KFeSe2 (C2/m) by HSE06 => calculated energy band gap 2.1 eV
MgPd6SnB (F-43m) by r2SCAN => calculated energy band gap 0.0 eV